{"formula": "2H-WSe2", "case": "N_Se–H_i complex, 2H phase, experimental lattice constants, charge state 0, C_3v symmetry", "xc": "DFT (PBEsol)", "bond length N-H (at the defect) [Å]": 1.028}
{"formula": "gas-phase reaction CH3CCC(CH3)O → CH3CCCO + CH3", "xc": "a collision-limit estimate on PBE0-D3(BJ) with Lindemann falloff", "remark": "not checked against measurements", "log10 of an upper bound on the rate constant in s⁻¹ (300 °C, in 100 Pa of N2)": -12.0}